Calculated properties

Within PBEsol on HSE06 geometries, the Si–vacancy complex (SiAl–VN) in wurtzite AlN (charge -3, spin 1/2, about Cs symmetry, nucleus: N with 4 Al at 1.88 to 1.93 Å, 3.8 Å from the atom with the most spin, mean of 2 alike) is found to have a ¹⁴N isotropic hyperfine coupling constant of 10.7 MHz, an axial part b of the ¹⁴N hyperfine interaction (A∥ = a$_{iso}$ + 2b) of 1.57 MHz, a ¹⁴N NQCC of 0.07 MHz and a net spin within the atom's Voronoi cell of 0.035 electrons.